Calculated properties

When the reaction HfCl4 → HfCl3* + Cl* at a full inhibitor layer of 1,2-ethanedithiol (bound by ethanedithiol + OH* → C2H5S2* + H2O; 3.3 per nm²), less one molecule per cell, on a-HfO2 slab with 6.7 surface OH per nm² (1.19 nm² of surface per supercell) is calculated with r2SCAN+rVV10 (remark: not checked against measurements; one patch of a glass that a learned potential made; the inhibitors move aside, over an unknown barrier; the top may be a constrained point on the way into the layer), the transition-state energy (relative to the separated reactants) is -0.82 eV and the shift of the transition-state energy by the inhibitor (inhibited less uninhibited surface, each at its best site) is 1.46 eV.